Calculated properties

## substrate-free ZrO₂ film with a thickness of 8 cation layers, cut parallel to the (101) plane of the polar Pca21 crystal, polar axis c, at -1.5% biaxial strain, with 1 × (OH⁻ added on the positive face and H⁺ added on the negative face) per 36 Å² cell
r²SCAN+rVV10 results
remark: not checked against measurements
effective coordination number in cation layer 1 (counted from the polarization's positive face): 5.2
effective coordination number in cation layer 2 (counted from the polarization's positive face): 6.8
effective coordination number in cation layer 3 (counted from the polarization's positive face): 6.8
effective coordination number in cation layer 4 (counted from the polarization's positive face): 6.7
effective coordination number in cation layer 5 (counted from the polarization's positive face): 6.7
effective coordination number in cation layer 6 (counted from the polarization's positive face): 6.8

## m-HfO₂ (011) slab in vacuum (P21/c, 8 cation layers), with 2 H2O taken up on each face per 37 Å² cell
r²SCAN+rVV10 results
remark: not checked against measurements
effective coordination number in cation layer 1 (counted from the surface, mean of both faces): 6.1
effective coordination number in cation layer 2 (counted from the surface, mean of both faces): 6.7
effective coordination number in cation layer 3 (counted from the surface, mean of both faces): 6.7
effective coordination number in cation layer 4 (counted from the surface, mean of both faces): 6.7

## unsupported ultrathin film of rutile-phase SnO₂ (P42/mnm) consisting of 6 cation planes parallel to (100), in-plane lattice relaxed, with areas as cut, bare
r²SCAN+rVV10 results
remark: not checked against measurements
effective coordination number in cation layer 1 (counted from the surface, mean of both faces): 4.9
effective coordination number in cation layer 2 (counted from the surface, mean of both faces): 6.0
effective coordination number in cation layer 3 (counted from the surface, mean of both faces): 6.0

## 6-cation-layer free-standing (100) slab of C2/m θ-Al₂O₃, indexed on a 11.8 × 2.9 × 5.6 Å cell, at +2% biaxial strain, bare
r²SCAN+rVV10 results
remark: not checked against measurements
effective coordination number in cation layer 1 (counted from the surface, mean of both faces): 4.4
effective coordination number in cation layer 2 (counted from the surface, mean of both faces): 4.9
effective coordination number in cation layer 3 (counted from the surface, mean of both faces): 4.9

## unsupported ultrathin film of rutile-phase TiO₂ (P42/mnm) consisting of 6 cation planes parallel to (100), 2×2 cell, with 3 HF taken up on each face per 54 Å² cell
r²SCAN+rVV10 results
remark: not checked against measurements
effective coordination number in cation layer 1 (counted from the surface, mean of both faces): 5.2
effective coordination number in cation layer 2 (counted from the surface, mean of both faces): 5.8
effective coordination number in cation layer 3 (counted from the surface, mean of both faces): 5.9

## free-standing (10-11) film of 2 cation layers cut from hexagonal (P-3m1) La2O3, indexed on a 3.9 × 3.9 × 6.1 Å cell, bare
r²SCAN+rVV10 results
remark: not checked against measurements; the film left that phase as it relaxed, and what it became depends on the search
effective coordination number in cation layer 1 (counted from the surface, mean of both faces): 5.0

## a free-standing (011) film of 8 cation layers cut from monoclinic (P21/c) Hf0.5Zr0.5O2, Hf and Zr in alternate planes, with 2 × (O replaced by 2 F) on each face per 38 Å² cell
r²SCAN+rVV10 results
remark: not checked against measurements
effective coordination number in cation layer 1 (counted from the surface, mean of both faces): 5.65
effective coordination number in cation layer 2 (counted from the surface, mean of both faces): 6.7
effective coordination number in cation layer 3 (counted from the surface, mean of both faces): 6.6
effective coordination number in cation layer 4 (counted from the surface, mean of both faces): 6.7

## 10-cation-layer free-standing (112̄0) slab of hexagonal wurtzite GaN (P63mc), in-plane lattice relaxed, with areas as cut, bare
r²SCAN+rVV10 results
remark: not checked against measurements
effective coordination number in cation layer 1 (counted from the surface, mean of both faces): 3.0
effective coordination number in cation layer 2 (counted from the surface, mean of both faces): 4.0
effective coordination number in cation layer 3 (counted from the surface, mean of both faces): 4.0
effective coordination number in cation layer 4 (counted from the surface, mean of both faces): 4.0
effective coordination number in cation layer 5 (counted from the surface, mean of both faces): 4.0

## Pbcn GeO₂ (100) slab model (α-PbO₂ prototype, 4 cation layers, no substrate), indexed on a 4.3 × 5.3 × 4.8 Å cell, bare
r²SCAN+rVV10 results
remark: not checked against measurements
effective coordination number in cation layer 1 (counted from the surface, mean of both faces): 4.8
effective coordination number in cation layer 2 (counted from the surface, mean of both faces): 5.9

## freestanding 4-cation-layer (100) slab cleaved from bulk C2/m β-Ga₂O₃, indexed on a 12.2 × 3.0 × 5.8 Å cell, bare
r²SCAN+rVV10 results
remark: not checked against measurements
effective coordination number in cation layer 1 (counted from the surface, mean of both faces): 4.5
effective coordination number in cation layer 2 (counted from the surface, mean of both faces): 4.9